DFT results

According to r2SCAN on HSE06 geometries, Au on Hf's site in monoclinic HfO2 (space group P21/c) (charge -2, spin 1/2, about C1 symmetry, nucleus: O with 4 Hf at 2.10 to 2.29 Å, 4.47 Å from the atom with the most spin) has an oxygen-17 quadrupole coupling constant (QCC) of -0.68 MHz and an atomic spin population (Voronoi partitioning) of 0.012 electrons.
At the r2SCAN on HSE06 geometries level, As on Si's site next to N on O's site in α-quartz SiO2 (space group P3221) (charge -1, spin 1/2, about C1 symmetry, nucleus: O with 2 Si at 1.60 to 1.61 Å, 4.4 Å from the atom with the most spin) (remark: this charge is never the stable one) shows an oxygen-17 quadrupole coupling constant (QCC) of -5.10 MHz and an atomic spin population (Voronoi partitioning) of 0.007 electrons.
According to DD-PBE0 on HSE06 geometries, a titanium-site vacancy in rutile TiO2 (charge -1, spin 1/2, about C1 symmetry, nucleus: O with 3 Ti at 1.89 to 2.03 Å, 2.46 Å from the atom with the most spin) (remark: this charge is never the stable one; the state is in doubt; the sign means little, as η is near 1) has an oxygen-17 quadrupole coupling constant (QCC) of -1.58 MHz.
At the r2SCAN on HSE06 geometries level, silicon incorporated on the gallium sublattice next to a fluorine interstitial in InGaZnO4 (space group P2/m, monoclinic) (Ga and Zn ordered in rows, charge +1, spin 1/2, about C1 symmetry, nucleus: O with 1 Ga at 1.82 Å and 1 Zn at 2.00 Å, with the most spin) (remark: a lower, rearranged state exists) shows an oxygen-17 quadrupole coupling constant (QCC) of -8.47 MHz and an atomic spin population (Voronoi partitioning) of 0.570 electrons.